Calculated properties

monoclinic C in No. 12, neutral single vacancy (site 1 of 2), 36-atom host supercell, chemical potentials taken from the elemental phases | PET-OMat-S (machine-learned potential) (remark: doubtful: it includes the strain energy of another functional's geometry) | defect formation energy: 7.44 eV
CuAgI2 in P-4m2 | r2SCAN | calculated band gap: 1.57 eV
Ge2Sb2Se5 in Cm, (010) surface, 8.4 Å film | PBE (remark: doubtful: it includes the strain energy of another functional's geometry) | surface energy: 0.25 J/m²
orthorhombic NbW2(010) slab in No. 65, 4.5-Å-thick slab | PET-OMat-S (machine-learned potential) | surface energy: 2.74 J/m²